First-principles data

formula; case; theory; remark; result
surface reaction CH3CH2OH_ads → CH3CHOH_ads + H_ads on Mo(110) with 4.5 × 10¹⁴ cm⁻² of preadsorbed N(CH3)2; cell cross-section 1.12 nm^2; RPBE//rev-vdW-DF2; the layer rearranges into a higher form than its reference, and a lower one may exist; "reverse activation barrier from the separately adsorbed products 0.61 eV; ETS − E(gas-phase reactant) 1.78 eV"
elementary step CO* → C* + O* on a NiSi(111) slab exposing both Ni and Si and precovered with 8.6 CO/nm²; cell cross-section 1.16 nm^2; RPBE//rev-vdW-DF2; "the surface itself rearranges; the layer rearranges into a higher form than its reference, and a lower one may exist; the barrier may be far too high, as the path may not begin at the reactant's lowest pose"; reverse activation barrier from the separately adsorbed products 2.53 eV
oxygen loss from adsorbed HCOOH (HCOOH* → CHOH* + O*) on the Rh(111) slab carrying 1.9 preadsorbed C5H4Me groups per nm²; cell cross-section 1.57 nm^2; RPBE//rev-vdW-DF2; -; "reverse activation barrier from the separately adsorbed products 0.77 eV; ETS − E(gas-phase reactant) 1.28 eV"
SiH2Cl2* scission to SiHCl2* + H* over Ni-terminated δ-phase Ni2Si (100) (lattice axes b < a < c) carrying 2.9 preadsorbed PF3 per nm²; cell cross-section 1.05 nm^2; optB88-vdW//rev-vdW-DF2; "the same calculation in rev-vdW-DF2 missed its lab check on clean surfaces' barriers; the layer rearranges into a higher form than its reference, and a lower one may exist"; "reverse activation barrier from the separately adsorbed products 0.35 eV; ETS − E(gas-phase reactant) -1.42 eV; coverage-induced shift of the transition-state energy from its clean-surface value, both relative to the gas phase 0.22 eV"
N2H4(ads) → NH2NH(ads) + H(ads) on Ir(211) at a F precoverage of 12.8 nm⁻²; cell cross-section 1.09 nm^2; RPBE//rev-vdW-DF2; -; "reverse activation barrier from the separately adsorbed products 1.00 eV; coverage-induced shift of the transition-state energy from its clean-surface value, both relative to the gas phase -0.19 eV"
SiH2Cl2* → SiHCl2* + H* on Si-terminated IrSi(011) (b < a < c) with 5.1 F nm⁻² preadsorbed; cell cross-section 1.57 nm^2; r²SCAN+rVV10//rev-vdW-DF2; the same calculation in rev-vdW-DF2 missed its lab check on clean surfaces' barriers; reverse activation barrier from the separately adsorbed products 1.70 eV
reaction CH3* → CH2* + H* on Si-terminated Mo3Si(110) precovered with 7.4 CH3 per nm²; cell cross-section 1.35 nm^2; RPBE//rev-vdW-DF2; "the layer rearranges into a lower form than its reference; the layer has a lower arrangement that the search missed; the barrier may be too high, as the path starts above the reactants' lowest state"; reverse activation barrier from the separately adsorbed products 0.73 eV
reaction Co(iPr-dad)2* → Co(iPr-dad)* + iPr-dad* on Co/Si-terminated CoSi(100) precovered with 15.4 Si per nm²; 1.56 nm² cell, iPr-dad: 1,4-diisopropyl-1,4-diazabutadiene; rev-vdW-DF2; "this method missed its lab check on clean surfaces' barriers; the surface itself rearranges; the layer rearranges into a higher form than its reference, and a lower one may exist; an adsorbed state may be short-lived; the barrier may be far too high, as the path may not begin at the reactant's lowest pose; the layer is metastable; only an estimate, as no saddle converged"; reverse activation barrier from the separately adsorbed products 3.56 eV
elementary step AlH(CH3)2* → Al(CH3)2* + H* over Al/Co-terminated CoAl(110) with 14.3 Al adatoms per nm²; cell cross-section 0.91 nm^2; r²SCAN+rVV10//rev-vdW-DF2; "the same calculation in rev-vdW-DF2 missed its lab check on clean surfaces' barriers; an adsorbed state may be short-lived; the slab's lower magnetic state isn't used"; reverse activation barrier from the separately adsorbed products 0.01 eV
SiCl4(ads) → SiCl3(ads) + Cl(ads) over Si-precovered (14.4 per nm²) Ru/Si-terminated RuSi(110) of the CsCl type; cell cross-section 0.97 nm^2; r²SCAN+rVV10//rev-vdW-DF2; "the same calculation in rev-vdW-DF2 missed its lab check on clean surfaces' barriers; the surface itself rearranges; DFT didn't follow the whole path"; reverse activation barrier from the separately adsorbed products 1.68 eV
hydrogen loss from adsorbed CH3CH2OH (CH3CH2OH* → CH2CH2OH* + H*) on the Ru(0001) slab carrying 1.9 preadsorbed C5H4Me groups per nm²; cell cross-section 1.59 nm^2; RPBE//rev-vdW-DF2; -; reverse activation barrier from the separately adsorbed products 1.04 eV
dissociation of adsorbed H2 into 2 adsorbed H on Al/Rh-terminated RhAl(110) precovered with N(CH3)2 at 3.0 per nm²; cell cross-section 1.01 nm^2; RPBE//rev-vdW-DF2; -; "reverse activation barrier from the separately adsorbed products 0.58 eV; ETS − E(gas-phase reactant) -0.13 eV; coverage-induced shift of the transition-state energy from its clean-surface value, both relative to the gas phase 0.15 eV"
the reaction Si2H6* → SiH3SiH2* + H* on Si-terminated CoSi2(111) precovered with 3.6 CO per nm²; 1.12 nm² cell; RPBE//rev-vdW-DF2; an adsorbed state may be short-lived; reverse activation barrier from the separately adsorbed products 1.09 eV
HI* → H* + I*, NiAl(110), Al/Ni-terminated, 7.5 I·nm⁻² pre-adsorbed; cell cross-section 0.94 nm^2; rev-vdW-DF2; "this method missed its lab check on clean surfaces' barriers; the layer rearranges into a higher form than its reference, and a lower one may exist; the barrier may be too high, as the path starts above the reactants' lowest state"; reverse activation barrier from the separately adsorbed products 0.80 eV
HCN(ads) → CH(ads) + N(ads) on tetragonal WSi2(112) (Si termination, N precoverage 12.1 nm⁻²); cell cross-section 1.24 nm^2; rev-vdW-DF2; "this method missed its lab check on clean surfaces' barriers; the surface itself rearranges; the layer rearranges into a higher form than its reference, and a lower one may exist; the layer has a lower arrangement that the search missed; the barrier may be too high, as the path starts above the reactants' lowest state; the saddle has no imaginary mode on a rigid slab; counts from the reactant's rearranged layer; the top may be too high, as its layer is in a higher form than the reactant's; may include a further rebuilding of the surface; a lower path, on which other bonds change too, may exist; the barrier may be too low, as DFT didn't follow the whole path"; reverse activation barrier from the separately adsorbed products 2.24 eV